Simulation summary

orthorhombic NiPtPdFe (Pmmm, #47) | EAM (force field) | bulk modulus 194 GPa
orthorhombic PdPtGeSi (Pmn2$_{1}$, #31), [001] axis strained uniaxially by -1% | PET-OMat-S (machine-learned potential) | energy relative to the unstrained cell 0.695 meV/atom | uniaxial stress, positive in tension -1.355 GPa
tetragonal MoGeSi (I4mm, #107) | r2SCAN (remark: doubtful: it includes the strain energy of another functional's geometry) | formation energy -0.25 eV per atom
tetragonal CoCaO$_{2}$ (P4/mmm, #123), [100] axis strained uniaxially by +2% | rigid-ion Morse (force field) | volume 12.3 Å³ per atom
hcp Cd (P6$_{3}$/mmc, #194), P = 6 GPa | PBEsol | change in volume -7.716 %
KNaLi2Se2 (P4mm), -1% biaxial strain in the (001) plane | PBE0@PBE | calculated smallest direct gap 3.724 eV
Ruddlesden-Popper Sr2SnO4 (I4/mmm) | PBEsol | mean electron effective mass 0.35 electron masses
TiPt3Se8 (C2/m) | r2SCAN (remark: doubtful: it includes the strain energy of another functional's geometry) | formation energy -0.62 eV per atom
HfZr2O6 (P-3m1) | RPBE | calculated band gap 3.55 eV
tetragonal Al$_{3}$NiPtIr (P4mm, #99) | PBEsol | lattice constant a 2.936 Å | lattice constant c 9.157 Å | density 11.08 g/cm³ | mean distance to the nearest neighbour 2.549 Å
orthorhombic ordered Ge$_{0.125}$Si$_{0.875}$ (Pmm2, #25), +1.5% shear deformation between [100] and [010] | PBEsol (remark: without LO-TO splitting) | highest zone-center phonon frequency 502 cm⁻¹
KVF4 (Pmmn) | PBE+U | net magnetic moment 0.00 μB per atom
tetragonal K2SnBr6 (P4/mnc) | PBE | lattice constant a 7.551 Å | lattice constant c 11.21 Å | density 3.514 g/cm³ | mean distance to the nearest neighbour 2.842 Å [experiment: K2SnBr6 (phase not stated): density = 3.783 g/cm³]
orthorhombic TaTiS$_{4}$ (Cmmm, #65) | PW91+SOC | density of states within about 0.2 eV of the Fermi level 0.487 states/eV per atom
monoclinic W$_{3}$NbS$_{3}$Se$_{5}$ (Pm, #6) | GFN1-xTB (tight binding) | bulk modulus 57 GPa
Mg5S4Se (R3m) | PBE | volume 23.8 Å³ per atom